DFT results

| crystal | space group | system | theory | result |
|---|---|---|---|---|
| WV3Se8 | Cm, #8 | 2D slab, 2 layers thick | HSE06+D3(BJ) | net spin moment 0.2 μB/atom |
| CsCaInBr6 | P312, #149 | rubidium atom occupying a cesium lattice site, 1 of 6 replaced | PBEsol | substitution energy 0.2 eV |